According to rev-vdW-DF2, a neutral carbon vacancy (site 1 of 2) in monoclinic C (C2/m) (relative to the pure elements, supercell of 36 atoms) has a formation energy E<sub>f</sub> of 7.8 eV.

According to PBEsol, a neutral antimony-site vacancy (site 2 of 2) in trigonal In<sub>2</sub>PSb (P3m1) (relative to the pure elements, supercell of 32 atoms) (remark: doubtful) has a formation energy E<sub>f</sub> of 1.4 eV.

According to RPBE, a neutral Ga vacancy in GaAlPSb (R3m) (under -2.25% of biaxial strain in the (0001) plane (on the ordered crystal's own axes), 28-atom cell, from the pure elements) (remark: doubtful: it includes the strain energy of another functional's geometry) has a formation energy E<sub>f</sub> of 1.6 eV.

According to SevenNet-0 (machine-learned potential), a neutral interstitial boron atom in L12 Ni<sub>3</sub>Si (in the silicon-rich limit, using a cell of 32 atoms) has a formation energy E<sub>f</sub> of 0.5 eV.

According to PBE, a neutral Si vacancy (site 2 of 2) in alpha-Si3N4 (P31c) (28-atom cell, N-rich) has a formation energy E<sub>f</sub> of 8.8 eV.

According to PBE+D3(BJ), neutral sulfur on the molybdenum site in trigonal TiMoS<sub>3</sub>Se (P3m1) (relative to the pure elements, supercell of 24 atoms) has a formation energy E<sub>f</sub> of 5.4 eV.

According to PBEsol, neutral antimony on the arsenic site in monoclinic In<sub>3</sub>Sb<sub>2</sub>As (P2<sub>1</sub>) (relative to the pure elements, supercell of 24 atoms) (remark: doubtful: it includes the strain energy of another functional's geometry) has a formation energy E<sub>f</sub> of 0.2 eV.

According to rVV10, a neutral interstitial oxygen atom in monoclinic W<sub>4</sub>SeTe<sub>7</sub> (Cm) (relative to the pure elements, supercell of 24 atoms) has a formation energy E<sub>f</sub> of -1.3 eV.